Calculated properties

We ran CHGNet 0.3.0 (machine-learned potential) on CuPt-ordered In2AsSb (biaxially strained by +0.5% in the (10-10) plane) and found that its energy relative to the unstrained cell is 0.021 meV/atom and its mean in-plane stress, positive in tension is 0.010 GPa.
When a two-dimensional structure of CuCl2 (uniaxially strained in-plane by -3%, normal to a shortest lattice vector) is calculated with SevenNet-0 (machine-learned potential), the energy relative to the unstrained cell is 0.888 meV/atom and the uniaxial stress, positive in tension is -0.243 N/m.
When ZrO2 (#137) (uniaxially strained by +1.6% along [100]) is calculated with DFT (PBEsol), the energy relative to the unstrained cell is 1.932 meV/atom and the uniaxial stress, positive in tension is 3.661 GPa.
We ran MACE-MPA-0 (machine-learned potential) on AlInSb2 (#115) (biaxially strained by +2% in the (110) plane) and found that its energy relative to the unstrained cell is 4.356 meV/atom and its mean in-plane stress, positive in tension is 1.048 GPa.
We ran DFT (PBEsol) on Sn4S5Se3 (#8) (biaxially strained by -2.4% in the (001) plane) and found that its energy relative to the unstrained cell is 9.209 meV/atom and its mean in-plane stress, positive in tension is -2.603 GPa.
When Au2K3Rb3O2 (#115) (uniaxially strained by -1.2% along [110]) is calculated with SevenNet-l3i5 (machine-learned potential), the energy relative to the unstrained cell is 0.347 meV/atom and the uniaxial stress, positive in tension is -0.281 GPa.
When wurtzite LiF (biaxially strained by +1% in the (11-20) plane) is calculated with CHGNet 0.3.0 (machine-learned potential), the energy relative to the unstrained cell is 0.280 meV/atom and the mean in-plane stress, positive in tension is 0.450 GPa.
We ran PET-OMat-S (machine-learned potential) on cubic perovskite HgCsF3 (biaxially strained by +2.4% in the (001) plane) and found that its energy relative to the unstrained cell is 5.750 meV/atom and its mean in-plane stress, positive in tension is 1.798 GPa.
We ran PET-OMAD-S+D3(BJ) (machine-learned potential) on Sn3ZrS8 (#166) (biaxially strained by -1.5% in the (0001) plane) and found that its energy relative to the unstrained cell is 3.488 meV/atom and its mean in-plane stress, positive in tension is -1.776 GPa.
We ran PET-MAD-S 1.6 (machine-learned potential) on Hf2Zr3TiN6 (Cm) (+1.5% biaxial strain in the (001) plane, other dimensions held) and found that its energy relative to the unstrained cell is 8.284 meV/atom and its mean in-plane stress, positive in tension is 7.336 GPa.
When MgZnSn2O6 (R3) (-2% biaxial strain in the (0001) plane) is calculated with DFT (PBE), the energy relative to the unstrained cell is 10.62 meV/atom and the mean in-plane stress, positive in tension is -7.097 GPa.
We ran SevenNet-0 (machine-learned potential) on α-AlLiO2 (#166) (biaxially strained by -1% in the (0001) plane) and found that its energy relative to the unstrained cell is 2.264 meV/atom and its mean in-plane stress, positive in tension is -4.469 GPa.
We ran SevenNet-0+D3(BJ) (machine-learned potential) on Al2GaPAs2 (#8) (biaxially strained by -1.5% in the (001) plane) and found that its energy relative to the unstrained cell is 3.610 meV/atom and its mean in-plane stress, positive in tension is -1.757 GPa.
We ran DFT (r2SCAN) on a two-dimensional structure of Bi2PbSe4 (uniaxially strained in-plane by +1%, normal to a shortest lattice vector) and found that its energy relative to the unstrained cell is 0.541 meV/atom and its uniaxial stress, positive in tension is 0.849 N/m.
We ran DFT (LDA) on AlF3 (Pm-3m) (+2% biaxial strain in the (001) plane) and found that its energy relative to the unstrained cell is 9.869 meV/atom and its mean in-plane stress, positive in tension is 6.714 GPa.
When Mo2HfN3 (#12) (biaxially strained by +1.6% in the (010) plane) is calculated with PET-MAD-S 1.6 (machine-learned potential), the energy relative to the unstrained cell is 9.348 meV/atom and the mean in-plane stress, positive in tension is 8.743 GPa.
We ran PET-OMAD-S (machine-learned potential) on Cr2InAgO8 (#82) (biaxially strained by +1.6% in the (001) plane) and found that its energy relative to the unstrained cell is 2.416 meV/atom and its mean in-plane stress, positive in tension is 2.044 GPa.
When Co7Mo3Ti3 (#160) (biaxially strained by +0.75% in the (11-20) plane) is calculated with EAM (force field), the energy relative to the unstrained cell is 1.328 meV/atom and the mean in-plane stress, positive in tension is 2.047 GPa.
When Al2Nb5C3 (#166) (biaxially strained by +1.5% in the (0001) plane) is calculated with PET-OMAD-S (machine-learned potential), the energy relative to the unstrained cell is 5.214 meV/atom and the mean in-plane stress, positive in tension is 3.946 GPa.
We ran MACE-MPA-0 (machine-learned potential) on GaTiSb (#43) (shear strain of +2.25% between the [001] and [010] directions) and found that its energy relative to the unstrained cell is 0.806 meV/atom and its shear stress is 0.639 GPa.
We ran PET-OMat-S (machine-learned potential) on RbKCa2F6 (Fm-3m) (+1% uniaxial strain along [001]) and found that its energy relative to the unstrained cell is 0.518 meV/atom and its uniaxial stress, positive in tension is 0.896 GPa.
When TiO2 (#152) (biaxially strained by +1% in the (0001) plane) is calculated with Buckingham (force field), the energy relative to the unstrained cell is 0.478 meV/atom and the mean in-plane stress, positive in tension is 0.352 GPa.
We ran rVV10 on PdZrS4 (#10) (biaxially strained by +1.2% in the (100) plane) and found that its energy relative to the unstrained cell is 2.299 meV/atom and its mean in-plane stress, positive in tension is 1.453 GPa.
We ran MACE-MPA-0 (machine-learned potential) on SnSiC2 (#156) (biaxially strained by -2.4% in the (0001) plane) and found that its energy relative to the unstrained cell is 17.20 meV/atom and its mean in-plane stress, positive in tension is -8.829 GPa.